{"formula": "monoclinic HfO₂", "sg": "P2₁/c", "case": "calcium-on-hafnium substitution (Ca_Hf), spin state with total moment 0 μB for defect charge 0 and 1 μB for defect charge -1, metastable form of the defect at charge -1", "xc": "HISS", "remark": "one charge is never the lowest (negative U)", "configuration coordinate displacement ΔQ for the 0/-1 transition [amu^½ Å]": 6.82, "maximum ionic displacement between the 0 and -1 charge states [Å]": 1.12}